## a rearranged form of amorphous Al2O3 with F, after adsorbing 1.8 HF per nm², 1.11 nm² cell
r2SCAN+rVV10 results
remark: a rebuilt layer, which a real surface needn't reach; from a provisional projection; one patch of a glass that a learned potential made
mean H-O ICOHP (added H bonded to 1 O): -9.23 eV
mean H-O bond order ICOBI (added H bonded to 1 O): 0.74

## surface-hydroxylated m-HfO2(001) having 7.6 bridging hydroxyls (OH) per nm² and then taking up 7.6 HF/nm², surface unit cell of 1.05 nm²
r2SCAN+rVV10 results
remark: a rebuilt layer, which a real surface needn't reach; from a provisional projection
mean H-O ICOHP (added H bonded to 1 O): -9.17 eV
mean H-O bond order ICOBI (added H bonded to 1 O): 0.74